RPBE predicts that S-doped Σ5 (310)[001] symmetric tilt grain boundary in fcc Cu (1.24 solute atoms per nm²) (remark: the same calculation in r2SCAN missed its lab check) has an E_seg at the most stable site (reference: most stable site in bulk Cu, negative = bound) of -0.85 eV.